We ran r2SCAN+rVV10 on Sc in place of Zr at the 180° domain wall on (010) in polar orthorhombic (Pca21) ZrO2 (with the tetragonal pattern reversed and the polar layers in register, which is locally Pbca, charge -1, defect at (0, 0, 0) of the non-polar parent's cell, one defect per 54 Å² of wall) (remark: not checked against measurements; uncorrected for its images' field, which can attract the wall) and found that its E_b to the domain wall (positive if attractive) is 0.017 eV and its abs(ΔE) between the two domains is 0.001 eV.